DFT results

MS-PBEl predicts that LaCoIrAsP (C222, #21) has an electronic DOS in a window of about ±0.2 eV centered on the Fermi energy of 0.489 states/eV per atom.
r²SCAN predicts that HfInTe2 (R-3m) (on the lattice of HfInSe2) has an electronic DOS in a window of about ±0.2 eV centered on the Fermi energy of 0.433 states/eV per atom and an average Fermi velocity of 6.988 10⁵ m/s.
GAM gives Ta4VWMn2 (P4/mmm) (+3% biaxial strain in the (001) plane, other dimensions held) an electronic DOS in a window of about ±0.2 eV centered on the Fermi energy of 0.768 states/eV per atom, an energy difference ΔE with respect to the unstrained lattice of 40.64 meV per atom and an average in-plane stress (tensile positive) of 13.66 GPa.
r²SCAN gives PtAgIr6 intermetallic (P4/mmm, #123) an electronic DOS in a window of about ±0.2 eV centered on the Fermi energy of 1.443 states/eV per atom.
rSCAN predicts that La3Ni4Ga2 (C2/m) (+1.6% biaxial strain in the (100) plane) has an electronic DOS in a window of about ±0.2 eV centered on the Fermi energy of 0.743 states/eV per atom.
r²SCAN gives hexagonal Pd2Ge (P-62m, #189) an electronic DOS in a window of about ±0.2 eV centered on the Fermi energy of 0.216 states/eV per atom.
r²SCAN predicts that CmPt2 (Fd-3m) has an electronic DOS in a window of about ±0.2 eV centered on the Fermi energy of 0.396 states/eV per atom, a spin polarization near the Fermi level of 20.19 % and a maximum site-projected spin moment of 6.884 μB.
r²SCAN gives Ru9Al intermetallic (P-6m2, #187) (-1.5% biaxial strain in the (11-20) plane) an electronic DOS in a window of about ±0.2 eV centered on the Fermi energy of 0.740 states/eV per atom, an energy difference ΔE with respect to the unstrained lattice of 12.54 meV per atom and an average in-plane stress (tensile positive) of -9.934 GPa.
vdW-DF3-opt1 gives the titanium molybdenum tantalum silicide TiMo2TaSi4 (Pmm2, #25) (+2.4% biaxial strain in the (100) plane, other dimensions held) (remark: doubtful) an electronic DOS in a window of about ±0.2 eV centered on the Fermi energy of 0.474 states/eV per atom.
r2SCAN+SOC predicts that ReMoPAs3 (Cm, #8) has an electronic DOS in a window of about ±0.2 eV centered on the Fermi energy of 0.438 states/eV per atom.
r2SCAN+SOC predicts that Ag8Sn intermetallic (I4/mmm, #139) (remark: doubtful) has an electronic DOS in a window of about ±0.2 eV centered on the Fermi energy of 0.226 states/eV per atom.
BEEF-vdW gives CrRh4NiAl2 (P4/mmm) an electronic DOS in a window of about ±0.2 eV centered on the Fermi energy of 1.093 states/eV per atom, a spin polarization near the Fermi level of -20.97 % and a maximum site-projected spin moment of 2.403 μB.
r²SCAN gives W4AuGeC2 (P-6m2, #187) (on the lattice of Cr4AuGeC2) an electronic DOS in a window of about ±0.2 eV centered on the Fermi energy of 0.515 states/eV per atom.
r2SCAN-L gives NbNi2Zn3 intermetallic (P4/mmm, #123) an electronic DOS in a window of about ±0.2 eV centered on the Fermi energy of 0.519 states/eV per atom.
GGA-PBEsol gives the zirconium copper phosphide Zr6CuP2 (P-62m, #189) an electronic DOS in a window of about ±0.2 eV centered on the Fermi energy of 0.950 states/eV per atom, a modulus of rigidity (Hill average) of 67.37 GPa, a VRH-averaged elastic modulus E of 173.6 GPa, an elastic stiffness c11 of 219.6 GPa, an elastic stiffness c12 of 98.08 GPa and an elastic stiffness c13 of 97.44 GPa.
GGA-PBEsol predicts that ZrTa4Mo intermetallic (Amm2, #38) (-1.5% biaxial strain in the (010) plane) has an electronic DOS in a window of about ±0.2 eV centered on the Fermi energy of 1.328 states/eV per atom, an energy difference ΔE with respect to the unstrained lattice of 5.880 meV per atom and an average in-plane stress (tensile positive) of -3.555 GPa.
SG4 gives CuAgSn6 intermetallic (R-3, #148) an electronic DOS in a window of about ±0.2 eV centered on the Fermi energy of 0.443 states/eV per atom.
When unstrained MnGaGe (Cu2Sb type, P4/nmm) is measured, the ordered moment is 1.66 μB (for Mn, M(I) site). SOGGA gives the manganese gallium germanide MnGaGe (P4/nmm, #129) (-2% biaxial strain in the (001) plane) an electronic DOS in a window of about ±0.2 eV centered on the Fermi energy of 0.588 states/eV per atom, a spin polarization near the Fermi level of -44.62 % and a maximum site-projected spin moment of 1.806 μB.
When unstrained FeS (NiAs type, P63/mmc) is measured, the ordered moment is 4 μB (for Fe). GGA-PBEsol predicts that the iron sulfide FeS (P6_3/mmc, #194) (on the lattice of VS) has an electronic DOS in a window of about ±0.2 eV centered on the Fermi energy of 1.083 states/eV per atom, an average Fermi velocity of 2.486 10⁵ m/s, a spin polarization near the Fermi level of -42.34 % and a maximum site-projected spin moment of 1.981 μB.
HSE06 predicts that Nb6MnMg (Pm-3) (on the lattice of Nb6MnAl) (remark: doubtful) has an electronic DOS in a window of about ±0.2 eV centered on the Fermi energy of 0.456 states/eV per atom.
r²SCAN predicts that the tin niobium nitride Sn3NbN (Pm-3m, #221) has an electronic DOS in a window of about ±0.2 eV centered on the Fermi energy of 0.592 states/eV per atom.
Measurements on Fe3Ga (Fm-3m) find an ordered moment of 2.18 μB (for Fe, 298 K, site D). r2SCAN+rVV10 gives L12 Fe3Ga an electronic DOS in a window of about ±0.2 eV centered on the Fermi energy of 0.389 states/eV per atom, an average Fermi velocity of 3.528 10⁵ m/s, a spin polarization near the Fermi level of -47.02 % and a maximum site-projected spin moment of 2.537 μB.
r²SCAN predicts that YSc4Ni5 intermetallic (P4/mmm, #123) (on the lattice of YSc4Ir5) (remark: doubtful) has an electronic DOS in a window of about ±0.2 eV centered on the Fermi energy of 0.709 states/eV per atom.
optB88-vdW gives MoCo intermetallic (Pnma, #62) an electronic DOS in a window of about ±0.2 eV centered on the Fermi energy of 1.170 states/eV per atom.
GGA-PBEsol gives Mo3GeSi5 (I4mm, #107) (+2% biaxial strain in the (110) plane) an electronic DOS in a window of about ±0.2 eV centered on the Fermi energy of 0.116 states/eV per atom, an energy difference ΔE with respect to the unstrained lattice of 16.88 meV per atom and an average in-plane stress (tensile positive) of 9.574 GPa.
r²SCAN gives L12 TiPd3 (-3.6% uniaxial strain along [111]) an electronic DOS in a window of about ±0.2 eV centered on the Fermi energy of 0.496 states/eV per atom, an average Fermi velocity of 2.352 10⁵ m/s, an energy difference ΔE with respect to the unstrained lattice of 19.28 meV per atom and a uniaxial tensile stress (negative in compression) of -11.55 GPa.
WC predicts that LaCu4In intermetallic (Cmmm, #65) has an electronic DOS in a window of about ±0.2 eV centered on the Fermi energy of 0.528 states/eV per atom.
optB88-vdW predicts that V3W2 intermetallic (C2/m, #12) has an electronic DOS in a window of about ±0.2 eV centered on the Fermi energy of 1.046 states/eV per atom.
LDA predicts that Y4Ag3Zn intermetallic (P4/mmm, #123) (+1% biaxial strain in the (001) plane) has an electronic DOS in a window of about ±0.2 eV centered on the Fermi energy of 0.735 states/eV per atom.
WC predicts that FeCoPtNi intermetallic (P2/m, #10) (+2% biaxial strain in the (100) plane) has an electronic DOS in a window of about ±0.2 eV centered on the Fermi energy of 0.860 states/eV per atom, an average Fermi velocity of 3.294 10⁵ m/s, a spin polarization near the Fermi level of -53.18 % and a maximum site-projected spin moment of 2.912 μB.
rev-vdW-DF2 predicts that SnTi2S2Se4 (P3m1, #156) has an electronic DOS in a window of about ±0.2 eV centered on the Fermi energy of 0.201 states/eV per atom.
GGA-PBEsol predicts that PdPt3In4 (Im-3m) (+0.75% uniaxial strain along [110]) has an electronic DOS in a window of about ±0.2 eV centered on the Fermi energy of 0.349 states/eV per atom, an energy difference ΔE with respect to the unstrained lattice of 0.142 meV per atom and a uniaxial tensile stress (negative in compression) of 0.331 GPa.